Computed values

Q: What does r²SCAN+U give for PbCdMnF6 (P-31c)?
A: The NN Mn–F separation is 2.12 angstrom, the NN Cd–F separation is 2.23 angstrom and the NN Pb–F separation is 2.47 angstrom.

Task: estimate the r2SCAN meta-GGA result for the Ti-Mn-Al compound Ti₈MnAl₂ (Immm, orthorhombic).
Answer: NN Ti–Mn separation 2.33 angstrom, NN Ti–Al separation 2.80 angstrom and shortest Ti–Ti distance 2.80 angstrom

Task: estimate the r2SCAN meta-GGA result for Na₃UTi₂S₆ (sodium uranium titanium sulfide) (C2/m, monoclinic).
Answer: NN Ti–S separation 2.53 angstrom, NN U–S separation 2.69 angstrom and NN Na–S separation 2.77 angstrom

Task: estimate the r²SCAN+U result for K₅Np₃O₁₂ (potassium neptunium oxide) (P6̄2m, hexagonal).
Answer: NN Np–O separation 1.86 angstrom and NN K–O separation 2.70 angstrom

Q: What does r2SCAN meta-GGA give for LaNi2Zn9 (I41/amd)?
A: The NN Ni–Zn separation is 2.48 angstrom and the NN La–Zn separation is 3.26 angstrom.

Q: What does r²SCAN+U+rVV10 give for CsCrCl3 (C2/c)?
A: The NN Cr–Cl separation is 2.40 angstrom and the NN Cs–Cl separation is 3.56 angstrom.

Q: What does r2SCAN meta-GGA give for the Ti-Rh-Ir compound Ti₅Rh₄Ir (P4/mmm, tetragonal)?
A: The NN Ti–Rh separation is 2.64 angstrom and the NN Ti–Ir separation is 2.70 angstrom.

Q: What does r²SCAN+rVV10 give for C₇H₁₂N₁₂O₄S (P1̄, triclinic)?
A: The NN H–O separation is 0.96 angstrom, the NN H–N separation is 1.03 angstrom, the NN C–H separation is 1.09 angstrom, the NN O–N separation is 1.24 angstrom, the shortest N–N distance is 1.30 angstrom and the NN C–N separation is 1.33 angstrom.

Q: What does r2SCAN meta-GGA give for TlMn₃Se₅ (thallium manganese selenide) (C2/m, monoclinic)?
A: The NN Mn–Se separation is 2.50 angstrom and the NN Tl–Se separation is 3.33 angstrom.

Q: What does r2SCAN meta-GGA give for SrCaNF (R3m)?
A: The NN Ca–N separation is 2.41 angstrom, the NN Sr–N separation is 2.51 angstrom and the NN Ca–F separation is 2.63 angstrom.

Task: estimate the r²SCAN+rVV10 result for C₁₈H₁₄N₄S₃ (C2/c, monoclinic).
Answer: NN C–H separation 1.08 angstrom, NN C–N separation 1.33 angstrom, shortest C–C distance 1.37 angstrom, NN N–S separation 1.63 angstrom and NN C–S separation 1.71 angstrom

Q: What does r2SCAN meta-GGA give for RaZn(CO3)F2 (P63/m)?
A: The NN C–O separation is 1.28 angstrom, the NN Zn–F separation is 2.01 angstrom and the NN Ra–F separation is 2.88 angstrom.

Task: estimate the r2SCAN meta-GGA result for nickel monoaluminide (P2₁3, cubic).
Answer: NN Ni–Al separation 2.39 angstrom

Q: What does r2SCAN meta-GGA give for the Sc-Mg-Zn compound Sc₅MgZn₄ (P4/mmm, tetragonal)?
A: The NN Sc–Zn separation is 2.86 angstrom and the NN Sc–Mg separation is 3.17 angstrom.

Q: What does r²SCAN+U+rVV10 give for CeMnI₆ (cerium manganese iodide) (P3̄1m, trigonal)?
A: The NN Mn–I separation is 2.92 angstrom and the NN Ce–I separation is 3.02 angstrom.

Task: estimate the r²SCAN+rVV10 result for La₂Ge₂Se (R3̄m, rhombohedral).
Answer: shortest Ge–Ge distance 2.52 angstrom and NN La–Se separation 3.12 angstrom

Q: What does r2SCAN meta-GGA give for BaPd₃P (barium palladium phosphide) (P4/nmm, tetragonal)?
A: The NN Pd–P separation is 2.37 angstrom and the NN Ba–Pd separation is 3.15 angstrom.

Task: estimate the r2SCAN meta-GGA result for Fe₄CoSiB₂ (I4/mcm, tetragonal).
Answer: shortest B–B distance 1.89 angstrom, NN Fe–B separation 2.14 angstrom, NN Co–B separation 2.20 angstrom and NN Fe–Si separation 2.35 angstrom

Q: What does r²SCAN+rVV10 give for RbNbSBr₄ (C2, monoclinic)?
A: The NN Nb–S separation is 2.15 angstrom, the NN Nb–Br separation is 2.53 angstrom and the NN Rb–Br separation is 3.58 angstrom.

Task: estimate the r2SCAN meta-GGA result for GdScV2O8 (I-4m2).
Answer: NN V–O separation 1.70 angstrom, NN Sc–O separation 2.22 angstrom and NN Gd–O separation 2.28 angstrom

Task: estimate the r2SCAN meta-GGA result for the Pd-Ag compound Pd₈Ag (I4/mmm, tetragonal).
Answer: shortest Pd–Pd distance 2.77 angstrom and NN Pd–Ag separation 2.78 angstrom

Task: estimate the r2SCAN meta-GGA result for the Sr-Ca-Mg compound Sr₁₂Ca₆Mg (R3̄, rhombohedral).
Answer: NN Ca–Mg separation 3.71 angstrom, shortest Sr–Sr distance 3.97 angstrom and NN Sr–Ca separation 4.05 angstrom

Task: estimate the r2SCAN meta-GGA result for the Th-Hg compound ThHg₂ (P6₃/mmc, hexagonal).
Answer: shortest Hg–Hg distance 2.88 angstrom and NN Th–Hg separation 3.21 angstrom

Task: estimate the r2SCAN meta-GGA result for scandium monosilicide (Cmcm, orthorhombic).
Answer: shortest Si–Si distance 2.41 angstrom and NN Sc–Si separation 2.77 angstrom